Crystal	Space group	Method	Compression modulus [GPa]
orthorhombic Ga3AuTi12	No. 47	r²SCAN	122
rhombohedral NiSr6Ba8	No. 148	r²SCAN	10
Sr3LaMg4	P4/mmm	r²SCAN	23
tetragonal SnIn2MgAs4	No. 121	r2SCAN+rVV10	58